Simulation summary

## Na2MgSnS4 (space group I-4)
r2SCAN results
theoretical density: 2.57 g cm⁻³
atomisation energy per atom: 3.53 eV atom⁻¹

## C49 TiSi2 (space group Cmcm)
PBEsol results
electrical resistivity at 300 K: 15.5 uOhm cm
experiment: resistivity = 75 μΩ cm (C49, approximate)

## rhombohedral Cr2Se3 (space group R-3)
r2SCAN results
theoretical density: 5.53 g cm⁻³
energy above the lowest-energy combination of other phases: -26 meV per atom
atomisation energy per atom: 3.75 eV atom⁻¹
DOS(E$_F$): 0.03 per eV per atom
experiment: Cr2Se3 (M (monoclinic, I2/m), C2/m): density = 5.84 g/cm³ (X-ray density); Cr2Se3 (phase not stated): cohesive energy = 3.47 eV per atom (heats of formation)

## K2In2SiS4 (space group P21)
r2SCAN with independent particles and HSE06's gap, where absorption reaches 1 per μm results
remark: by direct transitions alone, 0.07 eV above the indirect gap
absorption onset (α = 1 μm⁻¹): 2.52 eV